Calculated properties

Ir3 O8 Ti1 in #12, uniaxial strain ε = +2.4% along [010] by PBE => electronic DOS in a window of about ±0.4 eV centered on the Fermi energy 0.431 states/eV per atom, strain energy Es 6.947 meV/atom, σ (uniaxial, tension positive) 8.573 GPa